DFT results

compound	case	theory	remark	phonon frequency (below which 50% of the heat is carried) [THz]	phonon mean free path (below which 50% of the heat is carried) [nm]
4H-carborundum	P-for-C substitution, 4H, C(k) site, q = +1, defect concentration 1×10²⁰ cm⁻³, T = 300 K, RTA, free-carrier scattering neglected	r2SCAN + T-matrix and Boltzmann transport	this method missed its lab check on dopants that give free carriers; the defect's scattering is probably a little low	3.9	1000